DFT results

SrRuTeO6 (P312) (-0.75% biaxial strain in the (0001) plane) was studied in PBEsol, where its cell volume per atom equals 14.0 Å³ per atom.